Computed values

With r2SCAN meta-GGA, we obtain for FeNiSi [Pnma] a Fe 3d orbital occupancy per atom of 6.8, a band center ε_3d − E_F of occupied Fe states of -2.72 eV, a Ni 3d orbital occupancy per atom of 8.9, a band center ε_3d − E_F of occupied Ni states of -2.74 eV, a Si 3p orbital occupancy per atom of 3.2 and a band center ε_3p − E_F of occupied Si states of -4.66 eV.